First-principles data

amorphous 1:4:1 indium-gallium-zinc oxide, Zn atom (bonded to 5 O; 3.19 Å from the defect) at interstitial H (charge -1; as H on metal; nearest metals Ga at 1.7 Å, Ga at 1.8 Å, Ga at 2.7 Å, Ga at 2.9 Å and Zn at 3.2 Å) by LAK on r2SCAN geometries (remark: such values missed their lab check; a learned potential made the glass; usually not the lowest form at this charge) => C_Q(⁶⁷Zn) 16.4 MHz
gallium zinc oxide (amorphous, 1 Ga per 2 Zn), Zn atom (neighbours O at 1.88 and 1.98 Å; H at 1.53 Å; nearest metal Zn at 3.15 Å; 1.53 Å from the defect) at an O vacancy with one H 2.4 Å away (charge -1; as H on metal; the missing O was bonded to 1 Ga and 3 Zn; the metals nearest to the vacant site are Zn at 1.6 Å, Ga at 1.8 Å, Zn at 2.0 Å, Zn at 2.5 Å and Zn at 3.5 Å) by LAK on r2SCAN geometries (remark: such values missed their lab check; a learned potential made the glass; metals trap two of the electrons, and in HSE06 such forms are almost never as stable as charge +1) => C_Q(⁶⁷Zn) 56.2 MHz, quadrupole asymmetry parameter η 0.63
indium zinc oxide (amorphous, 1 In per 1 Zn), Zn atom (bonded to 3 O and 1 H; to 4 O without the defect; 1.65 Å from the defect) at interstitial H (charge -1; as H on metal; nearest metals Zn at 1.6 Å, Zn at 1.7 Å, In at 3.3 Å, Zn at 3.5 Å and In at 3.6 Å) by HSE06 on r2SCAN geometries (remark: such values missed their lab check; a learned potential made the glass; usually not the lowest form at this charge) => C_Q(⁶⁷Zn) -19.1 MHz
gallium zinc oxide (amorphous, 1 Ga per 1 Zn), Zn atom (bonded to 4 O; 3.53 Å from the defect) at an O vacancy holding one H (charge -1; as H on metal; the missing O was bonded to 2 Ga and 1 Zn; nearest metals Zn at 1.7 Å, Ga at 1.9 Å, Zn at 2.5 Å, Zn at 3.0 Å and Ga at 3.1 Å) by DFT (r2SCAN) (remark: such values missed their lab check; a learned potential made the glass; metals trap two of the electrons; includes a lasting rearrangement of the glass) => C_Q(⁶⁷Zn) 17.5 MHz, quadrupole asymmetry parameter η 0.88
amorphous In-Zn oxide (In:Zn = 1:2), Zn atom (bonded to 4 O; 2.95 Å from the defect) at an O vacancy (charge +2; the missing O was bonded to 1 In and 3 Zn; nearest metals Zn at 2.3 Å, In at 2.4 Å, Zn at 2.8 Å, Zn at 2.9 Å and Zn at 3.0 Å) by HSE06 on r2SCAN geometries (remark: such values missed their lab check; a learned potential made the glass; the sign means little, as η is near 1) => C_Q(⁶⁷Zn) 24.4 MHz
amorphous Ga-Zn oxide (Ga:Zn = 2:1), Zn atom (bonded to 4 O; 3.91 Å from the defect) at an O vacancy (charge 0; the missing O was bonded to 2 Ga and 1 Zn; nearest metals Zn at 1.6 Å, Ga at 1.7 Å, Ga at 2.4 Å, Ga at 3.1 Å and Ga at 3.2 Å) by HSE06 on r2SCAN geometries (remark: such values missed their lab check; a learned potential made the glass) => C_Q(⁶⁷Zn) -25.0 MHz
indium zinc oxide (amorphous, 5 In per 1 Zn), Zn atom (bonded to 4 O; 3.68 Å from the defect) at interstitial H (charge -1; as a hydroxyl; nearest metals Zn at 2.5 Å, Zn at 2.7 Å, In at 2.8 Å, In at 2.8 Å and In at 2.9 Å) by LAK on r2SCAN geometries (remark: such values missed their lab check; a learned potential made the glass; it may ionize in a larger cell; metals trap two of the electrons, and in HSE06 such forms are almost never as stable as charge +1) => C_Q(⁶⁷Zn) 21.4 MHz
amorphous In-Ga-Zn oxide (In:Ga:Zn = 1:1:2), Zn atom (bonded to 4 O; 3.89 Å from the defect) at an O vacancy holding one H (charge +1; as H on metal; the missing O was bonded to 1 In and 2 Zn; nearest metals Zn at 1.9 Å, Zn at 1.9 Å, In at 2.8 Å, Ga at 3.2 Å and Ga at 3.4 Å) by LAK on r2SCAN geometries (remark: such values missed their lab check; a learned potential made the glass) => C_Q(⁶⁷Zn) 31.7 MHz